## α-Al2O3 (space group R-3c, rhombohedral), pair made of a carbon-for-oxygen substitution and a gallium-for-aluminum substitution, in its lowest form at each charge
DD-r2SCAN results
remark: not checked against measurements
relaxation volume for q = -2, E_F at the VBM: 14.5 Å^3
relaxation volume in charge state -2 with the Fermi level at the conduction band minimum: -1.6 Å^3
gradient of formation energy against tensile biaxial strain, (001) plane, charge -2, p-type limit (E_F at VBM): -562 meV/%
strain derivative of the defect formation energy for uniaxial stress along [100] (tensile strain positive), charge state -2, E_F at the VBM, minimum over defect orientations: -217 meV/%
max. dE_f/dε over orientations (uniaxial stress ∥ [100], tensile ε > 0, q = -2, E_F = E_VBM): -177 meV/%

## cubic diamond (C), pair made of a substitutional tin atom and interstitial hydrogen, in its lowest form at each charge
DD-r2SCAN results
relaxation volume for q = +1, E_F at the VBM: 18.9 Å^3
relaxation volume in charge state +1 with the Fermi level at the conduction band minimum: 19.7 Å^3
gradient of formation energy against tensile biaxial strain, (001) plane, charge +1, p-type limit (E_F at VBM): -987 meV/%
strain derivative of the defect formation energy for uniaxial stress along [110] (tensile strain positive), charge state +1, E_F at the VBM, minimum over defect orientations: -547 meV/%
max. dE_f/dε over orientations (uniaxial stress ∥ [110], tensile ε > 0, q = +1, E_F = E_VBM): -430 meV/%

## HfSiO4 (space group I41/amd), Si on Hf's site next to interstitial H, in its lowest form at each charge
DD-r2SCAN results
remark: not checked against measurements
relaxation volume for q = +1, E_F at the VBM: -5.6 Å^3
relaxation volume in charge state +1 with the Fermi level at the conduction band minimum: -1.7 Å^3
gradient of formation energy against tensile biaxial strain, (001) plane, charge +1, p-type limit (E_F at VBM): 303 meV/%
strain derivative of the defect formation energy for uniaxial stress along [100] (tensile strain positive), charge state +1, E_F at the VBM, minimum over defect orientations: 62 meV/%
max. dE_f/dε over orientations (uniaxial stress ∥ [100], tensile ε > 0, q = +1, E_F = E_VBM): 225 meV/%

## wurtzite AlN (space group P63mc), Mg on Al's site next to Mg on Al's site, in its lowest form at each charge
r2SCAN results
remark: not checked against measurements
relaxation volume for q = -1, E_F at the VBM: 9.7 Å^3
relaxation volume in charge state -1 with the Fermi level at the conduction band minimum: 2.9 Å^3
gradient of formation energy against tensile biaxial strain, (001) plane, charge -1, p-type limit (E_F at VBM): -379 meV/%
strain derivative of the defect formation energy for uniaxial stress along [100] (tensile strain positive), charge state -1, E_F at the VBM, minimum over defect orientations: -139 meV/%
max. dE_f/dε over orientations (uniaxial stress ∥ [100], tensile ε > 0, q = -1, E_F = E_VBM): -133 meV/%

## monoclinic HfO2, pair made of a lanthanum-for-hafnium substitution and a tin-for-hafnium substitution, in its lowest form at each charge
DD-r2SCAN results
remark: not checked against measurements
relaxation volume ΔV_rel of the 0 charge state: 15.1 Å^3

## cubic AlRh (space group Pm-3m, cubic), bound Ar–vacancy pair, with the vacancy on the Rh site,, Ar next to 8 Al and 6 Rh
r2SCAN results
remark: rough, from a coarse k-mesh
defect relaxation volume: 11.9 Å^3

## cubic O3Y2 (space group Ia-3, cubic), pair made of a silicon-for-yttrium substitution and a zirconium-for-yttrium substitution, in its lowest form at each charge
DD-r2SCAN results
remark: not checked against measurements
relaxation volume ΔV_rel of the 0 charge state: -9.6 Å^3
min. slope of formation energy vs. (001) biaxial tensile strain across orientational variants of the defect, charge 0: 23 meV/%
largest (most positive or least negative) strain derivative of the formation energy among defect orientations, (001) biaxial tension, q = 0: 140 meV/%
lowest slope of formation energy vs. tensile strain among defect orientations, uniaxial stress along [110], charge 0: -45 meV/%
dE_f/dε for uniaxial stress ∥ [110] (ε > 0 in tension, q = 0, max. over orientations): 136 meV/%

## hexagonal GaN, pair made of a boron-for-gallium substitution and interstitial beryllium, in its lowest form at each charge
DD-r2SCAN results
remark: not checked against measurements
relaxation volume ΔV_rel of the 0 charge state: 3.5 Å^3
rate of change of formation energy with (001) in-plane biaxial tensile strain at charge 0: -189 meV/%
lowest slope of formation energy vs. tensile strain among defect orientations, uniaxial stress along [100], charge 0: -161 meV/%
dE_f/dε for uniaxial stress ∥ [100] (ε > 0 in tension, q = 0, max. over orientations): 131 meV/%